Calculated properties

When Ca3Pd4Si2 (space group C2/m, #12) is calculated with r²SCAN, the unscreened plasma energy of free electrons is 3.77 eV, the least unscreened plasma energy over polarisations is 2.07 eV, the lowest plasmon is 12.19 eV, the plasmonic quality −ε1/ε2 at 633 nm is 0.24, the sunlight absorbed by an opaque piece is 42 % and the daylight through a 10 nm film is 37 %.

When Sr2NiZnN (space group P4/mmm, #123) is calculated with r²SCAN, the log moment slope with log volume is 1.21 and the hydrostatic bulk modulus is 58.4 GPa.